Calculated properties

Task: estimate the PBEsol ΔSCF on r2SCAN+rVV10 geometries result for a C atom (in C6H16NSi; bonded to H, 2 C and N; one of 2 alike) of reacted SiH3(NiPr2) (split into C6H16NSi (on Si) and H (on Si)) on adsorbate-free Si(100) with buckled Si-Si dimers in a p(2×2) arrangement (coverage 0.85 per nm²) (remark: not checked against measurements; other products may be lower).
Answer: core-level C 1s binding-energy shift (relative to C bonded to H, N and 2 C in gaseous SiH3(NiPr2)) -0.19 eV

Q: What does HSE06 ΔSCF on r2SCAN+rVV10 geometries give for a C atom (in C6H18HfN3; bonded to 3 H and N; one of 6 alike) of the adsorbed product of the step Hf(NMe2)4 → Hf(NMe2)3* + NMe2* on bare wurtzite ZnO(10-10) surface (coverage 0.75 per nm²) (remark: not checked against measurements; the product may have lower forms)?
A: The core-level C 1s binding-energy shift (relative to C bonded to 3 H and N in gaseous Hf(NMe2)4) is -0.20 eV.

Task: estimate the r2SCAN ΔSCF on r2SCAN+rVV10 geometries result for a C atom (in a molecule with no bond to the surface; bonded to 3 H and C; one of 2 alike) of intact adsorbed iPrOH on hydroxylated α-Al2O3(0001) (15.3 bridging OH/nm²) (coverage 0.73 per nm²) (remark: not checked against measurements).
Answer: core-level C 1s binding-energy shift (relative to C bonded to 3 H and C in gaseous iPrOH) -0.95 eV, initial-state part of the C 1s shift (relative to C bonded to 3 H and C in gaseous iPrOH) -0.02 eV and final-state (screening) part of the C 1s shift (relative to C bonded to 3 H and C in gaseous iPrOH) -0.93 eV

Q: What does HSE06 ΔSCF on r2SCAN+rVV10 geometries give for a C atom (in C12H33HfN4; bonded to 3 H and N; 2.3 Å above the adsorbate-free surface's top heavy atom; one of 2 alike) of reacted Hf(NEtMe)4 (turned into C12H33HfN4 (with H from the slab, on O)) on α-quartz SiO2(0001) with 9.7 geminal silanols per nm² (coverage 0.70 per nm²) (remark: not checked against measurements; other products may be lower)?
A: The core-level C 1s binding-energy shift (relative to C bonded to 3 H and N in gaseous Hf(NEtMe)4) is 0.07 eV.

Task: estimate the PBEsol ΔSCF on r2SCAN+rVV10 geometries result for a C atom (bonded to 3 H and C; C-C 1.50 Å) of intact adsorbed acetylacetone (enol) on adsorbate-free Ir(111) (coverage 0.98 per nm²) (remark: not checked against measurements).
Answer: core-level C 1s binding-energy shift (relative to C bonded to 3 H and C in gaseous Hacac, 1.49 Å from its heavy neighbour, after adding the adsorbate-free surface's work function) -1.24 eV

Q: What does r2SCAN ΔSCF on r2SCAN+rVV10 geometries give for a C atom (in C8H8O2Ru; bonded to H, 2 C and Ru; one of 4 alike) of the adsorbed product of the step Ru(chd)(CO)3 → Ru(chd)(CO)2* + CO (chd = 1,3-cyclohexadiene) on hydroxylated m-HfO2(-111) with terminal and bridging OH coverages of 2.3 and 2.3 nm⁻² (coverage 0.76 per nm²) (remark: not checked against measurements; the product may have lower forms)?
A: The core-level C 1s binding-energy shift (relative to C bonded to H, 2 C and Ru in gaseous Ru(chd)(CO)3, 1.43, 1.51 and 2.22 Å from its heavy neighbours) is -0.82 eV, the initial-state part of the C 1s shift (relative to C bonded to H, 2 C and Ru in gaseous Ru(chd)(CO)3, 1.43, 1.51 and 2.22 Å from its heavy neighbours) is -0.01 eV and the final-state (screening) part of the C 1s shift (relative to C bonded to H, 2 C and Ru in gaseous Ru(chd)(CO)3, 1.43, 1.51 and 2.22 Å from its heavy neighbours) is -0.81 eV.

Task: estimate the r2SCAN ΔSCF on r2SCAN+rVV10 geometries result for a C atom (bonded to 3 H and C; one of 4 alike) of intact adsorbed SiH3(NiPr2) on adsorbate-free Ru(0001) (coverage 0.99 per nm²) (remark: not checked against measurements; at best metastable, as a reacted form is lower).
Answer: core-level C 1s binding-energy shift (relative to C bonded to 3 H and C in gaseous SiH3(NiPr2), after adding the adsorbate-free surface's work function) -1.12 eV, initial-state part of the C 1s shift (relative to C bonded to 3 H and C in gaseous SiH3(NiPr2), after adding the adsorbate-free surface's work function) 1.09 eV and final-state (screening) part of the C 1s shift (relative to C bonded to 3 H and C in gaseous SiH3(NiPr2), after adding the adsorbate-free surface's work function) -2.21 eV

Q: What does HSE06 ΔSCF on r2SCAN+rVV10 geometries give for a C atom (bonded to O and Co, and to O of the surface) of intact adsorbed CoCp(CO)2 on bare amorphous InGaZnO4 (coverage 0.86 per nm²) (remark: not checked against measurements; one small patch, and a learned potential made the glass; a bond of the surface opens; less sure, as electrons probably drifted into a level that the hole pulls down)?
A: The core-level C 1s binding-energy shift (relative to C bonded to O and Co in gaseous CoCp(CO)2) is 0.39 eV.

Task: estimate the r2SCAN ΔSCF on r2SCAN+rVV10 geometries result for a C atom (in C11H22HfN3; bonded to H and 2 C) of reacted HfCp(NMe2)3 (split into C11H22HfN3 (on Al and Ru) and H (on Ru)) on bare (110) face of RuAl (coverage 1.00 per nm²) (remark: not checked against measurements; other products may be lower).
Answer: core-level C 1s binding-energy shift (relative to C bonded to H, 2 C and Hf in gaseous HfCp(NMe2)3, after adding the adsorbate-free surface's work function) -1.38 eV, initial-state part of the C 1s shift (relative to C bonded to H, 2 C and Hf in gaseous HfCp(NMe2)3, after adding the adsorbate-free surface's work function) 1.32 eV and final-state (screening) part of the C 1s shift (relative to C bonded to H, 2 C and Hf in gaseous HfCp(NMe2)3, after adding the adsorbate-free surface's work function) -2.70 eV

Q: What does HSE06 ΔSCF on r2SCAN+rVV10 geometries give for a C atom (in C8H8O2Ru; bonded to H, 2 C and Ru; C-C 1.43 to 1.51 Å, C-Ru 2.23 Å; one of 2 alike) of the adsorbed product of the step Ru(chd)(CO)3 → Ru(chd)(CO)2* + CO (chd = 1,3-cyclohexadiene) on β-Si3N4(0001) with 6.0 NH2 and 6.0 NH per nm² (coverage 0.67 per nm²) (remark: not checked against measurements; the product may have lower forms)?
A: The core-level C 1s binding-energy shift (relative to C bonded to H, 2 C and Ru in gaseous Ru(chd)(CO)3, 1.43, 1.51 and 2.22 Å from its heavy neighbours) is -2.15 eV.

Task: estimate the PBEsol ΔSCF on r2SCAN+rVV10 geometries result for a C atom (in C10H10Co2O4; bonded to O and Co, and to 3 Rh of the surface) of reacted dicobalt hexacarbonyl tert-butylacetylene (split into C10H10Co2O4 (on Rh) and 2 × CO (on Rh)) on adsorbate-free Rh(111) (coverage 1.01 per nm²) (remark: not checked against measurements; other products may be lower).
Answer: core-level C 1s binding-energy shift (relative to C bonded to O and Co in gaseous CCTBA, after adding the adsorbate-free surface's work function) -2.44 eV

Task: estimate the r2SCAN ΔSCF on r2SCAN+rVV10 geometries result for a C atom (bonded to 2 C and O, and to Ti of the surface) of intact adsorbed acetylacetone (enol) on bare (100) face of TiN (coverage 0.86 per nm²) (remark: not checked against measurements).
Answer: core-level C 1s binding-energy shift (relative to C bonded to O and 2 C in gaseous Hacac, 1.31, 1.38 and 1.49 Å from its heavy neighbours, after adding the adsorbate-free surface's work function) -4.84 eV, initial-state part of the C 1s shift (relative to C bonded to O and 2 C in gaseous Hacac, 1.31, 1.38 and 1.49 Å from its heavy neighbours, after adding the adsorbate-free surface's work function) -2.22 eV and final-state (screening) part of the C 1s shift (relative to C bonded to O and 2 C in gaseous Hacac, 1.31, 1.38 and 1.49 Å from its heavy neighbours, after adding the adsorbate-free surface's work function) -2.62 eV

Task: estimate the r2SCAN ΔSCF on r2SCAN+rVV10 geometries result for a C atom (bonded to H and 2 O, and to Mo of the surface) of intact adsorbed HCOOH on adsorbate-free Mo(110) (coverage 0.89 per nm²) (remark: not checked against measurements).
Answer: core-level C 1s binding-energy shift (relative to C bonded to H and 2 O in gaseous HCOOH, after adding the adsorbate-free surface's work function) -4.93 eV, initial-state part of the C 1s shift (relative to C bonded to H and 2 O in gaseous HCOOH, after adding the adsorbate-free surface's work function) -0.62 eV and final-state (screening) part of the C 1s shift (relative to C bonded to H and 2 O in gaseous HCOOH, after adding the adsorbate-free surface's work function) -4.31 eV

Task: estimate the RPBE ΔSCF on r2SCAN+rVV10 geometries result for a C atom (bonded to 3 H and C; one of 2 alike) of intact adsorbed AlMe2(OiPr) on bare (110) face of NiAl (coverage 1.08 per nm²) (remark: not checked against measurements).
Answer: core-level C 1s binding-energy shift (relative to C bonded to 3 H and C in gaseous AlMe2(OiPr), after adding the adsorbate-free surface's work function) -1.03 eV

Task: estimate the PBEsol ΔSCF on r2SCAN geometries result for a C_{i}-C_{i} pair in 4H-silicon carbide (4H polytype, charge 0, on the C site with 4 Si at 1.88 to 1.90 Å, atom: C with 2 C at 1.35 to 1.45 Å and 2 Si at 1.75 to 2.16 Å, part of the defect) (remark: such values missed their lab check).
Answer: core-level C 1s binding-energy shift (relative to the mean over C's sites in the perfect crystal) 0.22 eV

Q: What does PBEsol ΔSCF on r2SCAN+rVV10 geometries give for a C atom (in C2H6Al; bonded to 3 H and Al) of reacted AlMe3 (split into C2H6Al (on Ge and Si) and CH3 (on Si)) on bare Si0.5Ge0.5(100), with buckled dimers (p(2×2)) (coverage 0.82 per nm²) (remark: not checked against measurements; one random arrangement of the alloy; other products may be lower)?
A: The core-level C 1s binding-energy shift (relative to C bonded to 3 H and Al in gaseous AlMe3) is -0.80 eV.

Task: estimate the PBEsol ΔSCF on r2SCAN+rVV10 geometries result for a C atom (in C4H10Al; bonded to 2 H, C and Al; C-C 1.53 Å, C-Al 2.03 Å) of reacted AlEt3 (split into C4H10Al (on Co) and C2H5 (on Co)) on bare Co(0001) (coverage 1.19 per nm²) (remark: not checked against measurements; other products may be lower).
Answer: core-level C 1s binding-energy shift (relative to C bonded to 2 H, C and Al in gaseous AlEt3, after adding the adsorbate-free surface's work function) -1.05 eV

Task: estimate the RPBE ΔSCF on r2SCAN+rVV10 geometries result for a C atom (in C5CrO5; bonded to O and Cr, and to Ni of the surface) of reacted Cr(CO)6 (split into C5CrO5 (on Ni and Si) and CO (on Ni)) on pristine NiSi(010) in the Pnma setting with b as the smallest lattice parameter (coverage 0.89 per nm²) (remark: not checked against measurements; the thin slab distorts; the surface is metastable, as it has a lower form; other products may be lower).
Answer: core-level C 1s binding-energy shift (relative to C bonded to O and Cr in gaseous Cr(CO)6, after adding the adsorbate-free surface's work function) -2.94 eV

Q: What does RPBE ΔSCF on r2SCAN+rVV10 geometries give for a C atom (bonded to 2 H and 2 C; one of 2 alike) of intact adsorbed BuSH on uncovered (111) face of CoSi2 with a terminal silicon–cobalt–silicon trilayer (coverage 0.91 per nm²) (remark: not checked against measurements; the hole is probably overscreened in this small cell)?
A: The core-level C 1s binding-energy shift (relative to C bonded to 2 H and 2 C in gaseous BuSH, 1.52 and 1.53 Å from its heavy neighbours, after adding the adsorbate-free surface's work function) is -0.76 eV.

Q: What does PBEsol ΔSCF on r2SCAN+rVV10 geometries give for a C atom (bonded to 2 H, C and Al; one of 2 alike) of intact adsorbed AlEt3 on adsorbate-free Cu(111) (coverage 1.14 per nm²) (remark: not checked against measurements)?
A: The core-level C 1s binding-energy shift (relative to C bonded to 2 H, C and Al in gaseous AlEt3, after adding the adsorbate-free surface's work function) is -1.44 eV.

Task: estimate the PBEsol ΔSCF on HSE06 geometries result for a C atom (bonded to 3 Si at 1.78 to 1.79 Å; 2.1 Å from the defect's centre; 6.0 Å into the 4H-SiC from the interface at the C face (000-1) of 4H-SiC) at a Si vacancy (charge -3; spin moment 1 μB; 3.9 Å into the 4H-SiC from the interface at the C face (000-1) of 4H-SiC) in a stack of polar-face SiO2/4H-SiC interface model 4 (remark: atoms' shifts narrowly missed their lab check; one small model of the interface; the mean of any spin-split line).
Answer: core-level C 1s binding-energy shift (relative to the mean line inside the 4H-SiC without the defect) -2.73 eV